Computed values

We ran DFT (PBEsol) on CdGeO5Zr [C2/c] and found that its formation energy per atom is -2.20 eV/atom.
When LuO4V [Cmcm] is calculated with DFT-LDA, the formation energy per atom is -3.24 eV/atom.